Calculated properties

| Formula | Symmetry | System | Functional | Remark | Result |
|---|---|---|---|---|---|
| CGe2Si3 | P3m1, no. 156 | neutral vacant silicon site (next to 4 Ge), 24 atoms/cell | GGA-PBEsol | - | mean outward relaxation of the nearest neighbours around the defect -0.390 angstrom; maximum host-atom displacement Δr_max 0.409 angstrom |
| CdO3Zn2 | P3m1, no. 156 | nitrogen replacing oxygen (next to 4 Zn), 8.33% N doping | GGA-PBE | - | total spin moment per cell 0.995 μ_B; max. atomic spin moment m_s 0.349 μ_B |
| AlN4Sc2Y | Pmmm, no. 47 | oxygen replacing nitrogen (next to 2 Al and 4 Sc), 1-in-16 replacement | GGA-PBEsol | doubtful: it includes the strain energy of another functional's geometry | energy of substitution -3.14 eV |
| AlAsInP | Pm, no. 6 | - | GGA-PBEsol | - | smallest interatomic separation 2.377 angstrom |
| (100)-oriented Li2MgO4Zr surface | I-4m2, no. 119 | film thickness 10.5 Å | r2SCAN+D3(BJ)-ATM | - | specific surface energy 1.21 J m⁻² |
| (110)-oriented Ir2MgSi surface | Fm-3m, no. 225 | film thickness 6.3 Å | SevenNet-l3i5 (machine-learned potential) | - | specific surface energy 1.15 J m⁻² |
| Al2TaTi | C2/m, no. 12 | lead replacing aluminum (next to 4 Al, 5 Ta and 3 Ti), 1-in-18 replacement | optB88-vdW | - | mean density of states in a window of roughly ±0.4 eV centred on E_F 0.568 states/eV per atom |
| (11-20)-oriented CdHgSeTe surface | R3m, no. 160 | film thickness 9.1 Å | SCAN | doubtful: it includes the strain energy of another functional's geometry | specific surface energy 0.21 J m⁻² |
| HfO8Zr3 | P-4m2, no. 115 | neutral vacant zirconium site (site 1 of 2), 48-atom host supercell, chemical potentials taken from the elemental phases | MACE-MPA-0 (machine-learned potential) | - | formation energy E_f 15.17 eV |
| NbMoSe4 | Cm | - | MACE-MPA-0 (machine-learned potential) | doubtful: it includes the strain energy of another functional's geometry | E_form -0.73 eV per atom |
| (001)-oriented rock-salt nickel monohydride surface | - | film thickness 11.2 Å | GGA-PBE | - | specific surface energy 1.24 J m⁻² |
| Hf3N4Ti | R-3m, no. 166 | - | SCAN | - | mean density of states in a window of roughly ±0.4 eV centred on E_F 0.322 states/eV per atom |
| S3Se2Zn5 | R3m, no. 160 | - | RPBE | doubtful: it includes the strain energy of another functional's geometry | E_form -0.66 eV per atom |
| ScGaAlN3 | P3m1 | (11-20) surface, 6.4 Å film | GGA-PBEsol | - | IP 4.69 eV |
| (010)-oriented NiRuSi2 surface | Pmn2_1, no. 31 | film thickness 16.4 Å | GGA-PBE | - | mean NN distance 2.342 angstrom; separation of the film's two opposite outermost atomic planes 15.27 angstrom; smallest interatomic separation 2.283 angstrom |
| zinc aluminate spinel | - | gallium replacing zinc, 25% Ga doping | r²SCAN | - | a 8.125 angstrom; ⟨d⟩ from the doped site to its 4 NNs 1.983 angstrom; atomic volume change ΔΩ/Ω_0 1.649 % |